DFT results

Compound	Symmetry	Functional	Result
tetragonal CaIr2Ge2	#139	GGA-PBE	net spin moment 0.00 μ_B/atom
rhombohedral (H3O)NaH3IO6	#146	r2SCAN+rVV10	heat of formation -0.94 eV atom⁻¹
trigonal BaNi2PtO6	#149	r²SCAN	atomic volume 14.3 A^3/atom
tetragonal LiCuGa2	#123	a learned potential, on a structure that the potential relaxed and DFT didn't	equilibrium volume V0 from ML force field relaxation only (no DFT relaxation) 14.61 A^3/atom; MLFF formation energy E_form of the MLFF-optimised structure without DFT re-optimisation -0.193 eV atom⁻¹; ΔE_MLIP vs. competing phases (MLIP-relaxed, not DFT-relaxed) 66 meV per atom